Computed values

PtS2, neutral Pt-on-S antisite in a sheet, 36-atom cell by mBEEF (remark: doubtful) => ionisation energy 6.6 eV
rhombohedral Ca2RhPt3 (space group R-3m), neutral Rh-site vacancy, 24-atom cell, from the pure elements by DFT (LDA) (remark: doubtful: it includes the strain energy of another functional's geometry) => E_f 1.9 eV
rhombohedral AcTlSe2 (space group R-3m), (11-20) slab, 9.0 Å film by sX-LDA => computed electronic band gap 2.1 eV
tetragonal ordered Zr0.5Ti1.5Ge (space group I4mm), (100) slab, 7.4 Å film by PET-MAD-S 1.6 (machine-learned potential) => E_surf 2.1 J m-2